Calculated properties

When the oxidation of the Si–C bond in low-k OSG (modeled as a Si(OH)₂F-CH₃ cluster) by H₂O₂ in water (3 further explicit waters, etchant at 1 mol/L, an alternative to the lowest path found, multistep oxidation) is calculated with r2SCAN-D4/SMD//B3LYP-D4 (remark: this method missed its lab check), the overall free-energy barrier ΔG‡ (25 °C, largest climb from the reactants or any earlier minimum) is 104.5 kJ mol⁻¹.

We ran ωB97M-V/SMD//B3LYP-D4 on the breaking of the Si-O bond in a cluster model of SiO₂, Si(OSiH₃)₂(OH)-OH, on reaction with H₂F₃⁻ in the aqueous phase (3 further explicit waters, etchant at 1 mol/L, an alternative to the lowest path found, associative path) (remark: this method missed its lab check) and found that its overall free-energy barrier ΔG‡ (25 °C, largest climb from the reactants or any earlier minimum) is 47.6 kJ mol⁻¹.

We ran PBE0-D3(BJ)/SMD//B3LYP-D4 on the aqueous cleavage of the Si-O bond of Si(OH)2F-OSiH3 (a cluster model of SiO2) by HF2⁻ (2 further explicit waters, etchant at 1 mol/L, associative path) (remark: this method missed its lab check; rough, as its top isn't a saddle) and found that its overall free-energy barrier ΔG‡ (25 °C, largest climb from the reactants or any earlier minimum) is 33.7 kJ mol⁻¹ and its log10 of the per-bond transition state theory rate in s⁻¹ at 25 °C in 1 M etchant is 6.9.

When the aqueous cleavage of the Ga-N bond of GaCl2(H2O)-NHGa(OH)2(H2O) (a cluster model of GaN) by H2O2 (keeping its O-O bond) (3 further explicit waters, etchant at 1 mol/L, a path on which the metal first binds the new group) is calculated with ωB97M-V/SMD//B3LYP-D4 (remark: this method missed its lab check; the metal has fewer neighbors than in many solids, so may react far more easily than its film; the metal may hold too few waters; ωB97M-V's barriers on metals are below measured ones; forms with a further bridge, which can be much lower, were left out), the overall free-energy barrier ΔG‡ (25 °C, largest climb from the reactants or any earlier minimum) is 69.9 kJ mol⁻¹ and the log10 of the per-bond transition state theory rate in s⁻¹ at 25 °C in 1 M etchant is 0.5.

When the aqueous cleavage of the Ge-Si bond of Ge(OH)-Si at a corner of a ten-atom cage cut from silicon and capped with H, as on a (111) face, with Si elsewhere (a cluster model of SiGe) by F⁻ (3 further explicit waters, etchant at 1 mol/L, direct path with no adduct) is calculated with LC-ωPBE-D3(BJ)/SMD//B3LYP-D4 (remark: this method missed its lab check; ωB97M-V's barriers for Ge and SiGe are far above those from measured etch rates), the overall free-energy barrier ΔG‡ (25 °C, largest climb from the reactants or any earlier minimum) is 167.5 kJ mol⁻¹ and the log10 of the per-bond transition state theory rate in s⁻¹ at 25 °C in 1 M etchant is -16.5.

When Si–Si bond cleavage by water in the Si cluster model Si(SiH₃)(OH)₂-SiH₃ in the aqueous phase (1 further explicit water, in pure water, an alternative to the lowest path found, direct path with no adduct) is calculated with LC-ωPBE-D3(BJ)/SMD//B3LYP-D4 (remark: this method missed its lab check), the overall free-energy barrier ΔG‡ (25 °C, largest climb from the reactants or any earlier minimum) is 131.7 kJ mol⁻¹.

We ran DLPNO-CCSD(T)/CBS//B3LYP-D4 plus ωB97M-V/SMD solvation on the breaking of the In-P bond in a cluster model of InP, In(OH)₂(H₂O)-PH₂, on reaction with OH⁻ in the aqueous phase (2 further explicit waters, etchant at 1 mol/L, hydrolysis) (remark: this method missed its lab check; the metal has fewer neighbors than in many solids, so may react far more easily than its film; the metal may hold too few waters; ωB97M-V's barriers on metals are below measured ones) and found that its overall free-energy barrier ΔG‡ (25 °C, largest climb from the reactants or any earlier minimum) is 108.6 kJ mol⁻¹ and its log10 of the per-bond transition state theory rate in s⁻¹ at 25 °C in 1 M etchant is -6.2.

When the NH₃-aided breaking of the Si-Si bond by H2O under aqueous conditions in silicon modeled as the cluster SiF₃-SiH₃ (3 further explicit waters, etchant at 1 mol/L, an alternative to the lowest path found, associative path) is calculated with ωB97M-V/C-PCM//B3LYP-D4 (remark: this method missed its lab check), the overall free-energy barrier ΔG‡ (25 °C, largest climb from the reactants or any earlier minimum) is 74.1 kJ mol⁻¹.

When the aqueous cleavage of the Si-O bond of Si(OH)3-OAs(OH)2 (a cluster model of arsenic-doped oxide) by F⁻ with NH4⁺ (3 further explicit waters, etchant at 1 mol/L, its parts already together, associative path) is calculated with PBE0-D3(BJ)/SMD//B3LYP-D4 (remark: this method missed its lab check), the overall free-energy barrier ΔG‡ (25 °C, largest climb from the reactants or any earlier minimum) is 46.1 kJ mol⁻¹ and the log10 k (Eyring, per bond, k in s⁻¹, 25 °C, 1 M preassociated etchant) is 4.7.

We ran ωB97M-V/C-PCM//B3LYP-D4 on the rupture of the Si–N bond of Si(OH)₂F-NHSiH₃ (a molecular model of silicon nitride) by the HF₂⁻ anion together with the NH₄⁺ cation in water (3 further explicit waters, etchant at 1 mol/L, its parts already together, associative path) (remark: this method missed its lab check; ωB97M-V's Si-N barriers are far below those from measured etch rates) and found that its overall free-energy barrier ΔG‡ (25 °C, largest climb from the reactants or any earlier minimum) is 51.4 kJ mol⁻¹ and its log10 k (Eyring, per bond, k in s⁻¹, 25 °C, 1 M preassociated etchant) is 3.8.

When the aqueous cleavage of the B-O bond of [BF3-OSiH3]⁻ (a cluster model of borosilicate glass) by water (helped by H3PO4) (3 further explicit waters, etchant at 1 mol/L, direct path with no adduct) is calculated with ωB97M-V/SMD//B3LYP-D4 (remark: this method missed its lab check), the overall free-energy barrier ΔG‡ (25 °C, largest climb from the reactants or any earlier minimum) is 121.3 kJ mol⁻¹, the log10 of the per-bond transition state theory rate in s⁻¹ at 25 °C in 1 M etchant is -8.5 and the Eyring log(k2/M⁻¹ s⁻¹) per bond at 25 °C and infinite dilution is -8.5.

When the breaking of the Si-Ge bond in a cluster model of SiGe, Si(SiH₃)₂(OH)-GeH₃, on reaction with OH⁻ in the aqueous phase (3 further explicit waters, etchant at 1 mol/L, associative path) is calculated with r2SCAN-D4/SMD//B3LYP-D4 (remark: this method missed its lab check; ωB97M-V's barriers for Ge and SiGe are far above those from measured etch rates), the overall free-energy barrier ΔG‡ (25 °C, largest climb from the reactants or any earlier minimum) is 52.1 kJ mol⁻¹ and the log10 of the per-bond transition state theory rate in s⁻¹ at 25 °C in 1 M etchant is 3.7.

When the aqueous-phase reaction in which the HO₂⁻ anion oxidizes the Si-H bond of a SiH(SiH₃)₂-H cluster used to model silicon (2 further explicit waters, etchant at 1 mol/L, multistep oxidation) is calculated with PBE0-D3(BJ)/SMD//B3LYP-D4 (remark: this method missed its lab check), the overall free-energy barrier ΔG‡ (25 °C, largest climb from the reactants or any earlier minimum) is 72.7 kJ mol⁻¹ and the log10 of the per-bond transition state theory rate in s⁻¹ at 25 °C in 1 M etchant is 0.1.

When the aqueous cleavage of the Si-H bond of Si(CH3)3-H (a cluster model of hydrogen-rich SiC or SiCO) by F⁻ (3 further explicit waters, etchant at 1 mol/L, an alternative to the lowest path found, associative path) is calculated with LC-ωPBE-D3(BJ)/SMD//B3LYP-D4 (remark: this method missed its lab check), the overall free-energy barrier ΔG‡ (25 °C, largest climb from the reactants or any earlier minimum) is 124.3 kJ mol⁻¹.

When the Si-Si cleavage reaction between F⁻(aq) and the Si(OH)₃-SiH₂SiH₃ cluster model of silicon (3 further explicit waters, etchant at 1 mol/L, associative path) is calculated with PBE0-D3(BJ)/SMD//B3LYP-D4 (remark: this method missed its lab check), the overall free-energy barrier ΔG‡ (25 °C, largest climb from the reactants or any earlier minimum) is 43.9 kJ mol⁻¹ and the log10 of the per-bond transition state theory rate in s⁻¹ at 25 °C in 1 M etchant is 5.1.

We ran ωB97M-V/C-PCM//B3LYP-D4 on the aqueous cleavage of the Ge-Si bond of GeH2-Si on an edge of a ten-atom cage cut from silicon and capped with H, as on a (100) face, with Si elsewhere (a cluster model of SiGe) by water (3 further explicit waters, in pure water, direct path with no adduct) (remark: this method missed its lab check; rough, as its top isn't a saddle; ωB97M-V's barriers for Ge and SiGe are far above those from measured etch rates) and found that its overall free-energy barrier ΔG‡ (25 °C, largest climb from the reactants or any earlier minimum) is 189.8 kJ mol⁻¹ and its log10 of the reaction rate per bond in 1/s from the Eyring equation for pure water at 25 °C is -20.5.

We ran ωB97M-V/SMD//B3LYP-D4 on Ge-Ge bond cleavage by HF in the germanium cluster model GeH₂(GeH₃)-GeH₃ in water (6 further explicit waters, etchant at 1 mol/L, an alternative to the lowest path found, direct path with no adduct) (remark: this method missed its lab check; rough, as a constrained structure stands in for a saddle; ωB97M-V's barriers for Ge and SiGe are far above those from measured etch rates) and found that its overall free-energy barrier ΔG‡ (25 °C, largest climb from the reactants or any earlier minimum) is 157.1 kJ mol⁻¹.

When the aqueous cleavage of the Si-H bond in SiH₂(NH₂)-H (cluster model of H-rich nitride or polysilazane) by HF₂⁻ (3 further explicit waters, etchant at 1 mol/L, an alternative to the lowest path found, associative path) is calculated with PBE0-D3(BJ)/SMD//B3LYP-D4 (remark: this method missed its lab check), the overall free-energy barrier ΔG‡ (25 °C, largest climb from the reactants or any earlier minimum) is 66.7 kJ mol⁻¹.

We ran LC-ωPBE-D3(BJ)/SMD//B3LYP-D4 on the aqueous-phase HF attack that cleaves the Ge–O bond of the Ge-silicate model cluster GeF₃-OSi(OH)₃ (3 further explicit waters, etchant at 1 mol/L, associative path) (remark: this method missed its lab check) and found that its overall free-energy barrier ΔG‡ (25 °C, largest climb from the reactants or any earlier minimum) is 42.0 kJ mol⁻¹ and its log10 of the per-bond transition state theory rate in s⁻¹ at 25 °C in 1 M etchant is 5.4.

We ran LC-ωPBE-D3(BJ)/SMD//B3LYP-D4 on In-O bond breaking by H₃PO₄(aq) in In₂O₃ modeled as an InF₂(H₂O)-OIn(OH)₂(H₂O) cluster (3 further explicit waters, etchant at 1 mol/L, a path on which the metal first binds the new group) (remark: this method missed its lab check; the metal has fewer neighbors than in many solids, so may react far more easily than its film; the metal may hold too few waters; ωB97M-V's barriers on metals are below measured ones; forms with a further bridge, which can be much lower, were left out) and found that its overall free-energy barrier ΔG‡ (25 °C, largest climb from the reactants or any earlier minimum, even an off-pathway one) is 32.2 kJ mol⁻¹ and its log10 of the per-bond transition state theory rate in s⁻¹ at 25 °C in 1 M etchant is 7.1.

When the aqueous cleavage of the Si-C bond of Si(OH)2-CH2 in the ring Si(OH)2CH2(SiH2CH2) (a cluster model of SiC or SiCO) by water (3 further explicit waters, in pure water, direct path with no adduct) is calculated with PBE0-D3(BJ)/SMD//B3LYP-D4 (remark: this method missed its lab check), the overall free-energy barrier ΔG‡ (25 °C, largest climb from the reactants or any earlier minimum) is 119.4 kJ mol⁻¹ and the log10 of the reaction rate per bond in 1/s from the Eyring equation for pure water at 25 °C is -8.1.

We ran PBE0-D3(BJ)/SMD//B3LYP-D4 on the Si(GeH₃)(OH)₂-GeH₃ + HO₂⁻ reaction in aqueous solution (Si–Ge bond oxidation, SiGe cluster model) (1 further explicit water, etchant at 1 mol/L, multistep oxidation) (remark: this method missed its lab check; with so few waters the barrier may be far off; ωB97M-V's barriers for Ge and SiGe are far above those from measured etch rates) and found that its overall free-energy barrier ΔG‡ (25 °C, largest climb from the reactants or any earlier minimum) is 35.2 kJ mol⁻¹ and its log10 of the per-bond transition state theory rate in s⁻¹ at 25 °C in 1 M etchant is 6.6.

When the aqueous cleavage of the Si-P bond of SiH2(OH)-PH2 (a cluster model of phosphorus-doped silicon) by HF with H3O⁺ (3 further explicit waters, etchant at 1 mol/L, its parts already together, an alternative to the lowest path found, direct path with no adduct) is calculated with ωB97M-V/C-PCM//B3LYP-D4 (remark: this method missed its lab check; rough, as a constrained structure stands in for a saddle), the overall free-energy barrier ΔG‡ (25 °C, largest climb from the reactants or any earlier minimum) is 76.3 kJ mol⁻¹.

When the aqueous-phase H₃O⁺-promoted hydrolysis of the Si–O linkage in Si(OH)₂F-OH (3 further explicit waters, etchant at 1 mol/L, associative path) is calculated with LC-ωPBE-D3(BJ)/SMD//B3LYP-D4 (remark: this method missed its lab check; probably too high, as the hydronium must stay beside the bond), the overall free-energy barrier ΔG‡ (25 °C, largest climb from the reactants or any earlier minimum) is 68.4 kJ mol⁻¹ and the log10 of the per-bond transition state theory rate in s⁻¹ at 25 °C in 1 M etchant is 0.8.